transition-state theory on r²SCAN+rVV10 (no better than guessing on published processes) gives the initial uptake of TaCl5 after the inhibitor aniline (100 Pa; a full layer wherever it stays) on bare Mo(110) versus amorphous SiO2 with 4.1 OH per nm² (precursor at 10 Pa) (remark: this method missed its lab check on sticking probabilities; first steps on ideal surfaces, not a film's selectivity; one patch of a glass that a learned potential made; the slab has a lower form; this approach missed its lab check on selectivity) a log10 of the uptake rate on Mo(110) over that on SiO2 (250 °C) of -7.2, a log10 of the uptake rate on Mo(110) over that on SiO2 (400 °C) of -6.5 and a log10 of the uptake rate on Mo(110) over that on SiO2 (550 °C) of -5.9.